Computed values

Within MACE-MPA-0 (machine-learned potential), RhCu₂Ag₂ (C2/m, no. 12) is found to have a transverse speed of sound in a polycrystal of 1.763 km/s and an elastic Debye temperature of 240.6 K. Ta₂AgPdAl₂ (C2/m, no. 12) was studied in r²SCAN, where its density of states within about 0.2 eV of the Fermi level equals 0.618 states/eV per atom. Within GGA-PBEsol, In₈SnPb (C2/m, no. 12) is found to have a density of states within about 0.4 eV of the Fermi level of 0.460 states/eV per atom, a shear modulus (Hill average) of 7.42 GPa, a Young's modulus (Hill average) of 21.09 GPa, a highest zone-centre vibration of the computed cell of 113.6 cm⁻¹, an energy of mixing from In4Sn and In4Pb in the C2/m structure of 1.179 meV/atom and a Poisson's ratio (Hill average) of 0.422. Ni₃S (Cmcm, no. 63) (+3% biaxial strain parallel to (001)) was studied in r2SCAN+rVV10, where its volume equals 11 Å³/atom. Within GGA-PBEsol, ordered CuGe₂Sb₂.₅As₀.₅ (Cm, no. 8) is found to have a bulk modulus of 59 GPa. Within BEEF-vdW, Ba2HfPdO6 (Fm-3m) is found to have a Poisson's ratio (Hill average) of 0.237, a longitudinal speed of sound in a polycrystal of 5.858 km/s, a transverse speed of sound in a polycrystal of 3.437 km/s and an elastic Debye temperature of 469.8 K. MoFe₂ScN (P4/mmm, no. 123) was studied in mBEEF (remark: not the ground state), where its energy of formation equals -0.1 eV/atom. Within SevenNet-l3i5 (machine-learned potential), ordered GaSb₀.₅As₀.₅ (I4̄2d, no. 122) (remark: without LO-TO splitting) is found to have a top optical phonon of 207 cm-1. Within r²SCAN, AlBN₂ (Pmn2₁, no. 31) (at 8 gigapascals) is found to have a lattice constant a of 2.799 Å, a lattice constant b of 4.989 Å, a lattice constant c of 4.460 Å, a density of 3.508 g/cm³, a mean distance to the nearest neighbour of 1.623 Å and a shortest distance from N to its first shell of neighbours of 1.537 Å. Sr₅Mg (P6̄2m, no. 189) was studied in MACE-MPA-0 (machine-learned potential), where its energy of formation equals 0.1 eV/atom. InGa₅Sb₆ (P3m1, no. 156) (-1% biaxial strain parallel to (101̄0)) was studied in GGA-PBEsol (remark: without LO-TO splitting), where its top optical phonon equals 219 cm-1. ZrTiAg (P4/nmm, no. 129) was studied in r²SCAN, where its resistivity from phonons at 300 K (in the basal plane) equals 30.39 μΩ cm, its resistivity from phonons at 300 K (along c) equals 33.55 μΩ cm, its electron-phonon coupling constant λ equals 0.383 and its electrons' mean free path at 300 K equals 6.055 nm. Within WC, AuCuGa₂Te₄ (I4̄2m, no. 121) is found to have an energy of formation of -0.2 eV/atom. Within GGA-PBEsol, ordered MgSn₀.₅Ge₀.₅As₀.₅P₁.₅ (P1, no. 1) (remark: doubtful) is found to have a static permittivity of 13. Within r²SCAN, CdHg2Zn2S5 (Imm2) is found to have a computed smallest direct gap of 0.832 eV. TaW₃Mo₄ (Pmmm, no. 47) was studied in LAK, where its density of states within about 0.2 eV of the Fermi level equals 0.456 states/eV per atom. TaHfWMo (F4̄3m, no. 216) was studied in TM, where its density of states within about 0.2 eV of the Fermi level equals 1.154 states/eV per atom and its mean Fermi velocity equals 5.494 10⁵ m/s. Within HSE, α-WSnO₄ (+1.5% biaxial strain parallel to (001)) is found to have an energy relative to the unstrained cell of 2.927 meV/atom and a mean in-plane stress, positive in tension of 2.239 GPa. Within SevenNet-0 (machine-learned potential), CsSrCO₃F (P6̄m2, no. 187) ((112̄0) biaxial strain, ε∥ = +1.5%, ε⊥ = 0) is found to have an energy relative to the unstrained cell of 2.420 meV/atom and a mean in-plane stress, positive in tension of 1.345 GPa. ZrWSeTe₃ (P3m1, no. 156) was studied in r2SCAN+SOC, where its density of states within about 0.2 eV of the Fermi level equals 0.277 states/eV per atom. Within MACE-MPA-0 (machine-learned potential), Sr₂Sc₂O₅ (C2/m, no. 12) is found to have a bulk modulus of 85 GPa. Within WC, TaNi₂Si₂ (Fmmm, no. 69) is found to have a density of states within about 0.4 eV of the Fermi level of 0.523 states/eV per atom. V₂NbRu (P4/mmm, no. 123) was studied in HSE, where its density of states within about 0.4 eV of the Fermi level equals 0.435 states/eV per atom and its highest zone-centre vibration of the computed cell equals 321.4 cm⁻¹. manganese distannide (I4/mcm, no. 140) was studied in N12, where its energy of formation equals -0.2 eV/atom. When MnSn2 (I4/mcm) is measured, the formation enthalpy is -27.4 kJ/mol (tetragonal, 298 K).